Simulation summary

Crystal  Symmetry  Theory  Stiffness matrix element C44 [GPa]  Highest zone-center phonon frequency of the computed cell [cm-1]  VRH Poisson's ratio  Polycrystalline longitudinal elastic wave velocity vl [km/s]  S-wave velocity of the polycrystalline material [km/s]  ΘD (elastic) [K]
Sr3NiO4  R-3c  rigid-ion Morse (force field)  33.39  656.8  0.291  4.918  2.671  351.6